Calculated properties

DFT (PBEsol) predicts that a neutral Sr vacancy defect (VSr) in Sr2Au3AgGa4 (P-4m2) (30-atom cell, chemical potentials of the pure elements) has a formation enthalpy of 3.39 eV.

r2SCAN+rVV10 predicts that a neutral Cu vacancy (site 3 of 5) in NiCu7 (P2/m) (32-atom cell, Ni-rich) has a formation enthalpy of 1.58 eV.

DFT-LDA gives neutral interstitial Y (Y_{i}) in rock salt yttrium monoselenide (32-site supercell, μ_Se at the Se-rich limit) (remark: doubtful: it includes the strain energy of another functional's geometry) a formation enthalpy of 8.19 eV.

SevenNet-l3i5 (machine-learned potential) gives a neutral Sc vacancy in ScPd2Ni (P4/mmm) (32-atom cell, from the pure elements) a formation enthalpy of 3.70 eV.

BEEF-vdW gives a neutral vanadium vacancy defect (Va_{V}) (site 2 of 4) in Hf3NbV8 (Cm) (36-atom cell, chemical potentials of the pure elements) (remark: doubtful: it includes the strain energy of another functional's geometry) a formation enthalpy of 1.93 eV.

TM predicts that a neutral Te vacancy defect (VTe) (next to 3 Mo) in ordered W0.25Mo0.75S0.5Te1.5 (Imm2) (24-atom cell, chemical potentials of the pure elements) (remark: doubtful: it includes the strain energy of another functional's geometry) has a formation enthalpy of 3.23 eV.

DFT (PBEsol) gives a neutral Ni vacancy defect (VNi) (site 1 of 3) in FeNi7 (P4/mmm) (32-site supercell, μ_Ni at the Ni-rich limit) a formation enthalpy of 1.80 eV.

HSE06 hybrid DFT predicts that a neutral In vacancy in MnAu5In (P4/mmm) (28-atom cell, from the pure elements) (remark: doubtful: it includes the strain energy of another functional's geometry) has a formation enthalpy of 1.45 eV.